Simulation summary

With DFT-PBEsol, we obtain for a lithium-for-copper substitution (LiCu) in CuTi₅ (Cmmm, No. 65) (1-in-6 replacement) a density of states within about 0.4 eV of the Fermi level of 1.461 states/eV per atom.
With rMS-RPBEl, we obtain for a neutral Ti-on-Al antisite (next to 8 Al and 4 Nb) in Ti3Nb3Al10 (Cmmm) (32-atom cell) a density of states within about 0.4 eV of the Fermi level of 0.564 states/eV per atom.
With HISS, we obtain for Be substituting for In in AuIn2 (Fm-3m) (1 in 16) (remark: doubtful) a density of states within about 0.4 eV of the Fermi level of 0.248 states/eV per atom.
With PET-OMat-S (machine-learned potential), we obtain for a neutral vacant lanthanum site (VLa) in Bi₂Sc₂La₂P (I4/mmm, No. 139) (pure-element reservoirs, 35-atom supercell) a defect formation energy of 1.83 eV.
Calculations on SnSc₅Te₅(100) surface (C2/m, No. 12) (12.2 Å thick film) with SOGGA yield a work function of 3.91 eV.
Calculations on AlGa₃B₄N₈ (P3m1, No. 156) with DFT (r2SCAN) yield a lattice constant a of 2.873 Å and a lattice constant c of 19.02 Å.
Calculations on GaCo₇ (Fm-3m, No. 225) with r²SCAN+rVV10 yield a density of states within about 0.4 eV of the Fermi level of 0.778 states/eV per atom, a spin polarisation near the Fermi level of -64.80 % and a largest spin moment on one atom of 1.915 μB.
With r²SCAN-L, we obtain for a neutral vacant iridium site (VIr) in IrMoSi (Pnma, No. 62) (pure-element reservoirs, 24-atom supercell) (remark: doubtful: it includes the strain energy of another functional's geometry) a defect formation energy of 1.87 eV.
Calculations on a lanthanum-for-barium substitution (LaBa) (site 2 of 2) in Ba₂SiTe₄ (P2₁/m, No. 11) (1-in-8 replacement) with DFT (r2SCAN) (remark: doubtful: the cell may not be fully relaxed) yield a lattice constant a of 7.476 Å and a lattice constant c of 9.705 Å.
With HLE16, we obtain for NaMnSi2O6 (C2/c) a calculated gap between filled and empty levels of 0.211 eV.
With DFT (LDA), we obtain for a lanthanum-for-scandium substitution (LaSc) (site 1 of 2) in Sc₃Te₄ (Cmmm, No. 65) (1-in-12 replacement) (remark: doubtful: it includes the strain energy of another functional's geometry) a substitution energy of 0.02 eV.
With PET-OMAD-S (machine-learned potential), we obtain for RhAsSe (P2₁3, No. 198) a bulk modulus of 135 GPa.
Calculations on Ga substituting for Sn (site 2 of 3) in La2PdCu3Sn4 (C222) (1 in 12) with SevenNet-0 (machine-learned potential) yield a substitution energy of 0.06 eV.
With DFT (r2SCAN), we obtain for Al₂Ga₂In₂P₃Sb₂As (P1, No. 1) a calculated band gap of 0.28 eV.
Calculations on Pt₃Ru₄(110) surface (I4/mmm, No. 139) (5.7 Å thick film) with DFT-PBEsol yield a work function of 5.23 eV.
With DFT (LDA), we obtain for a neutral vacant titanium site (VTi) in Al₅RhTi (P4/mmm, No. 123) (pure-element reservoirs, 28-atom supercell) (remark: doubtful: it includes the strain energy of another functional's geometry) a defect formation energy of 1.58 eV.